Calculated properties

According to LAK, MgNa2Se2 in Ibam (-2.4% uniaxial deformation along [001]) (remark: doubtful) has a directional harmonic mean hole mass ⟨1/m_h*⟩⁻¹ of 1.183 m0.